Mn4O7F (C2)
functional: r²SCAN+U
volume: 9.6 Å3/atom

KPbAlCl6 (P312)
functional: r²SCAN+rVV10
E_form: -1.79 eV/atom

ScPaTe4 (P2/m)
functional: r²SCAN+rVV10
electron effective mass along the b axis: 3.7 mₑ
electron effective mass at 7° from the normal to the ab plane: 12 mₑ
electron effective mass at 7° from the a axis: 46 mₑ

YAu2Cd (Fm-3m)
functional: r2SCAN meta-GGA
calculated E_g^SOC: 0.00 eV

BaIn3 (P63/mmc)
functional: r2SCAN meta-GGA
shear modulus μ: 10.1 GPa
Young's modulus of elasticity: 27.2 GPa
Poisson's ratio ν: 0.35
D_calc: 6.19 g cm⁻³
bulk modulus (K): 29.4 GPa
universal elastic anisotropy index: 1.5

Sc3Ag2Zn7 (R-3m)
functional: r2SCAN meta-GGA
width of the hyperbolic region: 0.00 eV
average interband ε₂ between 800 and 2500 nm: 35

Li2CePmSe4 (P2/m)
functional: r2SCAN meta-GGA
electron DOS mass m_de: 0.85 mₑ
N_c at 300 K: 2e+19 per cm³
energy difference from the first conduction band to the next with the same spin: 0.03 eV
effective hole mass for density of states calculations: 29 mₑ
effective valence band density of states (300 K): 3.9e+21 per cm³
energy separation to the next valence band of the same spin: 1.29 eV

Y6NiPt (Pmc21)
functional: r2SCAN meta-GGA
nearest-neighbour bond length d(Y–Ni): 2.73 Å
nearest-neighbour bond length d(Y–Pt): 2.77 Å